Al7BN8 (Cm, no. 8), Fe_{i}, alloy with an ordered atomic arrangement | HSE06 | shortest Fe–B separation, defect charge -3 1.89 Å